First-principles data

Task: estimate the DFT-HSE06 result for an O vacancy near the interface of SiO2 on Si3N4 (model 2) (2.2 Å into the amorphous SiO2 from interface 1, at a site bonded to 2 Si) (remark: one site in one model; this method missed its lab check).
Answer: effective Hubbard correlation energy U of the defect at charge +1 -0.48 eV and effective Hubbard correlation energy U of the defect at charge 0 4.21 eV